Simulation summary

SnInF5 [Immm, No. 71], ε_biax = -1.5% in the (001) plane by PBEsol → total (electronic + ionic) dielectric constant 10.0
CuRbS [I4/mmm, No. 139], initial space group I-4m2 by r2SCAN+D4 → total (electronic + ionic) dielectric constant 5.8
ordered Zn0.5Hg0.5O [C2/c, No. 15], ε_biax = -1.5% in the (001) plane by r2SCAN (remark: doubtful) → total (electronic + ionic) dielectric constant 13.6
B4 magnesium selenide, ε_biax = +1% in the (0001) plane by PBEsol+D3(BJ) → total (electronic + ionic) dielectric constant 7.2
anatase titanium(IV) oxide [I41/amd, No. 141], +3% [001]/[100] shear strain by r2SCAN+D3(BJ)-ATM (remark: doubtful: the differences between the cells may be largely numerical noise or rounding) → total (electronic + ionic) dielectric constant 45.1; vs observed: unstrained TiO2 (anatase, I41/amd): static permittivity = 31 (average over directions)
Cs2PtCl2Br2 [Pmm2] by r2SCAN → total (electronic + ionic) dielectric constant 4.8
BiLaRb2Se4 [P2/m, No. 10] by PBEsol → total (electronic + ionic) dielectric constant 22.5
lithium metaniobate (LiNbO3) [P-1, No. 2] by PBEsol → total (electronic + ionic) dielectric constant 16.2; vs observed: LiNbO3 (R3c): static permittivity = 28 (single crystal, 298 K, component along modulating field)
AgKF6 [R-3m, No. 166], at p = 1.5 GPa by PBEsol → total (electronic + ionic) dielectric constant 5.6
Al3InP3As [Pmm2, No. 25], at p = 3 GPa by PBEsol → total (electronic + ionic) dielectric constant 11.2
Al2WO6 [P-31m], -2.4% biaxial strain in the (0001) plane by r2SCAN+D3(BJ)-ATM → total (electronic + ionic) dielectric constant 20.9
InCd2LiSe4 [I-42m, No. 121] by PBEsol (remark: doubtful) → total (electronic + ionic) dielectric constant 9.9
scandium orthotantalate (ScTaO4) [C2/c, No. 15] by PBEsol → total (electronic + ionic) dielectric constant 28.5
HfMgSiO5 [Cc, No. 9], at p = 4 GPa by PBEsol → total (electronic + ionic) dielectric constant 10.9
OsSi4P4 [P1, No. 1], -3% uniaxial strain parallel to [010] by PBEsol → total (electronic + ionic) dielectric constant 18.9
MgLuNO [Pmma] by r2SCAN+D3(BJ)-ATM → total (electronic + ionic) dielectric constant 42.0